Simulation summary

Compound; System; Functional; Final-state P–In bond length (new bond) [angstrom]; Final-state H–P bond length (new bond) [angstrom]
bare InP (110) surface; "reaction PH2C(CH3)3(g) → PHC(CH3)3* + H* (dissociative adsorption; PHC(CH3)3 goes to the In atom and H to the P atom) at two bonded surface atoms (bare In and bare P), 1.47 nm² supercell"; r2SCAN+rVV10; 2.53; 1.42